Formula; Space group; Theory; E_CNL − EV [eV]
PbGe7O16; Cmmm; an estimate of the branch point (r2SCAN); 2.58
Cd2GeON2; Cc; an estimate of the branch point (r2SCAN); 1.60
InZnMgBiO6; Pna21, orthorhombic; an estimate of the branch point (r2SCAN); 2.82
SnZnTl2O6; Ibca, orthorhombic; an estimate of the branch point (r2SCAN); 2.10